Simulation summary

With HSE06, we obtain for SrB12H12 in P31c, #159 a calculated band gap of 7.1 eV.
Calculations on the magnesium indium selenide MgIn2Se4 in Imma, #74 with HSE06 yield a calculated band gap of 1.0 eV.
Calculations on the potassium sodium niobium oxide KNaNb2O6 in Pmc21, #26 with GW (G0W0@r2SCAN) yield a calculated band gap of 3.8 eV.
With r2SCAN+rVV10, we obtain for the silver molybdenum selenide AgMo3Se3 in Imma, #74 a calculated band gap of 0.0 eV.